Calculated properties

Crystal, Case, Functional, Remark, "Mg substitution energy, rocksalt MgO consumed and monoclinic HfO₂ produced [eV per Mg]"
M-phase (P21/c) Hf₀.₅Zr₀.₅O₂ (001) film with 6 layers of metal ions and vacuum on both sides, "alternate Hf and Zr planes, 2×1 cell, no passivation, 1 Mg for Hf and 1 V_O per 53 Å² of cell area, dopants in the innermost layers", one-shot HSE06 on r2SCAN+rVV10 orbitals and geometries, not checked against measurements, 1.402